Q: What does PBEsol give for Hf3TiZn4 (space group Im-3m) (remark: doubtful: the cell and its end members may not have kept one structure)?
A: The ΔE<sub>mix</sub> vs. P4/mmm TiZn and P4/mmm HfZn is 14.55 meV per atom.